First-principles data

Nb4Ir5Zn (P4/mmm), (110) surface, 8.1 Å film / r²SCAN / density of electronic states g(E) within roughly 0.2 eV on either side of the Fermi level: 0.838 states/eV per atom